DFT results

| compound | case | method | remark | result |
|---|---|---|---|---|
| O-vacancy defect in an a-In-Zn-O film composition of In:Zn = 1:3 (atomic) | mean across samples | DD-PBE0 + transition-state theory with r²SCAN prefactors | a learned potential made the glass; not checked against measurements | activation energy E_a for diffusion of the defect with charge +2 between 100 and 400 °C 1.27 eV |
| interstitial hydrogen in amorphous indium gallium zinc oxide (In:Ga:Zn = 3:2:1) | simulation cell of 174 atoms, sample ID 7 | HSE06 (relaxed in HSE06) + transition-state theory with r²SCAN prefactors | a learned potential made the glass; the activation energy is too high, to judge by measurements | activation energy E_a for diffusion of the defect with charge +1 between 100 and 400 °C 1.37 eV; log10 of the pre-exponential factor of the diffusion coefficient in cm²/s, q = +1, from 100 to 400 °C -0.7 |
| H interstitial in amorphous In-Zn-O (In:Zn = 1:5) | simulation cell of 150 atoms, sample ID 5 | HSE06 (relaxed in HSE06) + transition-state theory with r²SCAN prefactors | a learned potential made the glass; the activation energy is too high, to judge by measurements | activation energy E_a for diffusion of the defect with charge +1 between 100 and 400 °C 1.24 eV; log10 of the pre-exponential factor of the diffusion coefficient in cm²/s, q = +1, from 100 to 400 °C -0.4 |
| interstitial hydrogen in amorphous indium gallium zinc oxide (In:Ga:Zn = 1:2:1) | simulation cell of 171 atoms, sample ID 1 | HSE06 (relaxed in HSE06) + transition-state theory with r²SCAN prefactors | a learned potential made the glass; the activation energy is too high, to judge by measurements | activation energy E_a for diffusion of the defect with charge +1 between 100 and 400 °C 1.38 eV; log10 of the pre-exponential factor of the diffusion coefficient in cm²/s, q = +1, from 100 to 400 °C -0.5 |
| oxygen vacancy in amorphous In–Ga–Zn–O (In:Ga:Zn = 5:1:3) | simulation cell of 168 atoms, sample ID 5 | HISS + transition-state theory with r²SCAN prefactors | a learned potential made the glass; not checked against measurements | activation energy E_a for diffusion of the defect with charge +2 between 100 and 400 °C 1.30 eV; log10 of the pre-exponential factor of the diffusion coefficient in cm²/s, q = +2, from 100 to 400 °C -2.5 |
| H interstitial in amorphous In-Ga-O (In:Ga = 2:1) | simulation cell of 180 atoms, sample ID 7 | DD-PBE0 + transition-state theory with r²SCAN prefactors | a learned potential made the glass; the activation energy is too high, to judge by measurements | activation energy E_a for diffusion of the defect with charge +1 between 100 and 400 °C 1.43 eV; log10 of the pre-exponential factor of the diffusion coefficient in cm²/s, q = +1, from 100 to 400 °C -0.9 |
| oxygen vacancy in amorphous In–Ga–Zn–O (In:Ga:Zn = 3:1:1) | simulation cell of 168 atoms, sample ID 2 | DD-PBE0 + transition-state theory with r²SCAN prefactors | a learned potential made the glass; not checked against measurements | activation energy E_a for diffusion of the defect with charge +2 between 100 and 400 °C 1.63 eV; log10 of the pre-exponential factor of the diffusion coefficient in cm²/s, q = +2, from 100 to 400 °C -1.5 |
| H interstitial in amorphous In-Ga-O (In:Ga = 1:2) | simulation cell of 180 atoms, sample ID 8 | HISS + transition-state theory with r²SCAN prefactors | a learned potential made the glass; the activation energy is too high, to judge by measurements; the highest saddle's energy is only estimated | activation energy E_a for diffusion of the defect with charge +1 between 100 and 400 °C 2.00 eV; log10 of the pre-exponential factor of the diffusion coefficient in cm²/s, q = +1, from 100 to 400 °C 0.0 |
| oxygen vacancy in amorphous In–Ga–Zn–O (In:Ga:Zn = 1:1:2) | simulation cell of 162 atoms, sample ID 2 | HSE06 + transition-state theory with r²SCAN prefactors | a learned potential made the glass; not checked against measurements | activation energy E_a for diffusion of the defect with charge +2 between 100 and 400 °C 1.39 eV; log10 of the pre-exponential factor of the diffusion coefficient in cm²/s, q = +2, from 100 to 400 °C -1.0 |
| an O vacancy in amorphous Ga-Zn oxide (Ga:Zn = 1:2) | 156-atom sample no. 1 | DD-PBE0 + transition-state theory with r²SCAN prefactors | a learned potential made the glass; not checked against measurements | activation energy E_a for diffusion of the defect with charge +2 between 100 and 400 °C 1.52 eV; log10 of the pre-exponential factor of the diffusion coefficient in cm²/s, q = +2, from 100 to 400 °C -1.1 |
| O-vacancy defect in an a-Ga-Zn-O film composition of Ga:Zn = 1:1 (atomic) | simulation cell of 162 atoms, sample ID 4 | HSE06 (relaxed in HSE06) + transition-state theory with r²SCAN prefactors | a learned potential made the glass; not checked against measurements; corrected for the glass's own relaxation | activation energy E_a for diffusion of the defect with charge +2 between 100 and 400 °C 1.85 eV; log10 of the pre-exponential factor of the diffusion coefficient in cm²/s, q = +2, from 100 to 400 °C -1.1 |
| amorphous Ga₂O₃ containing an H_i defect | simulation cell of 180 atoms, sample ID 3 | HSE06 (relaxed in HSE06) + transition-state theory with r²SCAN prefactors | a learned potential made the glass; the activation energy is too high, to judge by measurements | activation energy E_a for diffusion of the defect with charge +1 between 100 and 400 °C 1.24 eV; log10 of the pre-exponential factor of the diffusion coefficient in cm²/s, q = +1, from 100 to 400 °C -1.3 |